DFT results

PBEsol on HSE06 geometries gives the Pt_Si–Sn_Si complex in diamond cubic Si (charge -1, spin 1/2, about C1 symmetry, nucleus: Pt with 3 Si at 2.31 Å and 1 Sn at 2.56 Å, part of the defect and with the most spin) (remark: transition-metal guests' couplings missed their lab check; not a gapped ground state in this method; sensitive to the k-mesh; rough, as it's sensitive to the k-mesh; the orbital term is left out, and may be large) a ¹⁹⁵Pt dipolar hyperfine constant A_dip (A_∥ = A_iso + 2A_dip) of 116 MHz.
DD-PBE0 on HSE06 geometries gives Pt_Al in alpha-Al2O3 (charge +2, spin 1/2, about C1 symmetry, nucleus: Pt with 6 O at 1.90 to 1.98 Å, part of the defect and with the most spin) (remark: transition-metal guests' couplings missed their lab check; the orbital term is left out, and may be large) a ¹⁹⁵Pt dipolar hyperfine constant A_dip (A_∥ = A_iso + 2A_dip) of -173 MHz.